[PBEsol] Hf₃N₆NbSc₂ [C2/m], point defect C(N) (site 1 of 2), sublattice concentration 1/18: ΔE_sub = 1.8 eV
[HSE03] MgCd2ZnTe3S [Cm] (remark: doubtful: it includes the strain energy of another functional's geometry): mixing enthalpy with respect to P-42m MgCd₂ZnTe₄ and P-42m MgCd₂ZnS₄ = 32.59 meV atom⁻¹
[PET-OMAD-S (machine-learned potential)] MgPb7Se4S4 [Cm]: formation energy per atom = -0.6 eV per atom
[HSE06] Cu2CoSiO5 [C2/m], Fe substituting for Co, 1 in 4 (remark: doubtful: the run may have ended in a false, metastable or unconverged electronic or spin state): calculated largest energy gap near the Fermi level = 1.554 eV, calculated E_LUMO − E_HOMO = 1.331 eV, total spin magnetic moment of the cell = 13 Bohr magnetons
[BLYP] La2AuGe [P4/mmm], (110) surface, 5.1 Å film: WF = 2.2 eV
[PBEsol] SrSbS2I [P21/m], (010) surface, 10.5 Å film: ionization energy = 5.3 eV
[PBEsol] Ta3Zn2N [P4132]: lowest zone-centre optic mode frequency (negative when imaginary) = 96.31 cm⁻¹
[HSE06] Cs₂PbS₄Zn₂ [C2/m], (0 1 0) face, film thickness 4.0 Å: calculated bandgap energy = 3.0 eV